Simulation summary

tetragonal LaFeGe (#109) was studied in r2SCAN+SOC (remark: not the ground state), where its DOS within ~0.2 eV of EF equals 0.643 states/eV per atom, its largest on-site spin moment equals 2.894 μ_B and its maximum absolute m_orb over all atomic sites equals 0.067 μ_B.
Within DFT (LDA), cubic V7Ge (#200) is found to have a DOS within ~0.2 eV of EF of 0.938 states/eV per atom.
orthorhombic Y2IrSi (#38) (+2% uniaxial strain along [001]) was studied in DFT-PBEsol, where its DOS within ~0.2 eV of EF equals 0.692 states/eV per atom, its Fermi-surface average of vF equals 2.988 10⁵ m/s, its E_strained − E_unstrained equals 1.911 meV atom⁻¹ and its σ_uniaxial (tensile > 0) equals 1.478 GPa.
Within DFT-PBEsol, YNiHgGe2 (I-4m2) (on the lattice of YNiHgSi2) is found to have a DOS within ~0.2 eV of EF of 0.236 states/eV per atom.
Within DFT-HSE06, trigonal Ge5Si2C (#156) (-0.75% uniaxial strain along [11-20]) is found to have a DOS within ~0.2 eV of EF of 0.046 states/eV per atom, an E_strained − E_unstrained of 0.507 meV atom⁻¹ and a σ_uniaxial (tensile > 0) of -1.132 GPa.
Within GAM, trigonal La3SeS2 (#164) is found to have a DOS within ~0.2 eV of EF of 1.109 states/eV per atom.
Within vdW-DF-cx, hexagonal Hf6PtAl2 (#189) is found to have a DOS within ~0.2 eV of EF of 0.850 states/eV per atom.
hexagonal Ta4Nb3 (#191) (-2.4% biaxial strain in the (0001) plane) was studied in SCAN, where its DOS within ~0.2 eV of EF equals 0.805 states/eV per atom.
Within DFT-PBEsol, 2H-VS2 (P63/mmc) is found to have a DOS within ~0.2 eV of EF of 0.579 states/eV per atom, a spin polarisation in the vicinity of the Fermi level of -31.44 % and a largest on-site spin moment of 0.643 μ_B.
monoclinic TaPd5 (#12) was studied in DFT-PBEsol, where its DOS within ~0.2 eV of EF equals 0.497 states/eV per atom, its GH equals 88.25 GPa, its isotropic Young's modulus in the Voigt–Reuss–Hill (VRH) scheme equals 233.8 GPa, its polycrystalline Poisson's ratio ν (Hill average) equals 0.325, its polycrystalline longitudinal sound velocity equals 5.051 km s⁻¹ and its S-wave velocity of the polycrystalline material equals 2.574 km s⁻¹.
Within DFT-r2SCAN, cubic MgScCuZn (#216) is found to have a DOS within ~0.2 eV of EF of 0.502 states/eV per atom and a Fermi-surface average of vF of 5.622 10⁵ m/s.
Within DFT-r2SCAN, TiPt5P (P4/mmm) is found to have a DOS within ~0.2 eV of EF of 0.575 states/eV per atom.
Within DFT (LDA), cubic Ca3Mg (#221) is found to have a DOS within ~0.2 eV of EF of 1.274 states/eV per atom and a Fermi-surface average of vF of 2.921 10⁵ m/s.
Within DFT-r2SCAN, V6AgNi (Pm-3) is found to have a DOS within ~0.2 eV of EF of 1.498 states/eV per atom.
Within PBEsol+SOC, cubic Zr2MoAu (#225) (on the lattice of Ti2MoAu) is found to have a DOS within ~0.2 eV of EF of 0.684 states/eV per atom and a Fermi-surface average of vF of 4.338 10⁵ m/s.
hexagonal Hf4N2AsTe (#187) was studied in WC, where its DOS within ~0.2 eV of EF equals 0.379 states/eV per atom.
Within DFT (LDA), tetragonal VAg (#129) (on the lattice of TiAg) (remark: doubtful: the cell isn't fully relaxed) is found to have a DOS within ~0.2 eV of EF of 1.316 states/eV per atom, a Fermi-surface average of vF of 2.478 10⁵ m/s, a spin polarisation in the vicinity of the Fermi level of 21.42 % and a largest on-site spin moment of 0.660 μ_B.
rhombohedral AuMnS2 (#166) was studied in DFT-r2SCAN (remark: doubtful: it relaxed to a cell whose proportions differ from the given one's by over 8%), where its DOS within ~0.2 eV of EF equals 0.353 states/eV per atom, its Fermi-surface average of vF equals 3.117 10⁵ m/s, its spin polarisation in the vicinity of the Fermi level equals 100 %, its GH equals 13.76 GPa, its isotropic Young's modulus in the Voigt–Reuss–Hill (VRH) scheme equals 38.80 GPa and its single-crystal elastic constant C11 equals 76.63 GPa.
Within r2SCAN+D3(BJ), La2ZnSi (Fm-3m) is found to have a DOS within ~0.2 eV of EF of 0.578 states/eV per atom and a Fermi-surface average of vF of 4.211 10⁵ m/s.
tetragonal Mo3Al2Cu3 (#115) was studied in rev-vdW-DF2, where its DOS within ~0.2 eV of EF equals 0.621 states/eV per atom.
Within SCAN+rVV10, orthorhombic scandium disilicide (#63) (on the lattice of ScGe2) is found to have a DOS within ~0.2 eV of EF of 0.385 states/eV per atom.
tetragonal Ir2PdGa3 (#123) was studied in optB88-vdW, where its DOS within ~0.2 eV of EF equals 0.275 states/eV per atom.
Within DFT-r2SCAN, YRu2P2 (I4/mmm) is found to have a DOS within ~0.2 eV of EF of 0.357 states/eV per atom.
orthorhombic Ag4Al (#71) was studied in WC, where its DOS within ~0.2 eV of EF equals 0.250 states/eV per atom.
orthorhombic tantalum monoboride (#63) (+3% shear strain between [100] and [010]) was studied in r2SCAN-L, where its DOS within ~0.2 eV of EF equals 0.211 states/eV per atom, its Fermi-surface average of vF equals 6.415 10⁵ m/s, its E_strained − E_unstrained equals 7.611 meV atom⁻¹ and its shearing stress (τ) equals 7.237 GPa.
Within DFT-HSE06, tetragonal PdCuZnAl (#99) is found to have a DOS within ~0.2 eV of EF of 0.228 states/eV per atom and a Fermi-surface average of vF of 11.92 10⁵ m/s.
Within HSEsol+SOC, trigonal InAuNiSn (#156) (+1.5% biaxial strain in the (11-20) plane, other dimensions held) is found to have a DOS within ~0.2 eV of EF of 0.394 states/eV per atom, a Fermi-surface average of vF of 9.655 10⁵ m/s and a mean in-plane normal stress in the tension-positive convention of 3.655 GPa.
Within DFT-r2SCAN, ε-iron (-1.5% biaxial strain in the (11-20) plane) is found to have a DOS within ~0.2 eV of EF of 1.105 states/eV per atom, a Fermi-surface average of vF of 3.934 10⁵ m/s, an E_strained − E_unstrained of 9.479 meV atom⁻¹ and a mean in-plane normal stress in the tension-positive convention of -10.65 GPa.
hexagonal Sc2NbB6 (#191) was studied in DFT (LDA), where its DOS within ~0.2 eV of EF equals 0.172 states/eV per atom.
TiNbSi2 (Immm) was studied in DFT-r2SCAN, where its DOS within ~0.2 eV of EF equals 0.430 states/eV per atom, its Fermi-surface average of vF equals 5.804 10⁵ m/s, its polarization-averaged intraband plasma energy equals 5.351 eV and its direction-averaged resistivity scaling figure of merit (ρ0λ) equals 11.82 10⁻¹⁶ Ω m².
Within OFR2, ZrMo5 (Cmmm) is found to have a DOS within ~0.2 eV of EF of 0.490 states/eV per atom.
Within DFT (LDA), tetragonal Nb3Pt2 (#139) is found to have a DOS within ~0.2 eV of EF of 0.724 states/eV per atom.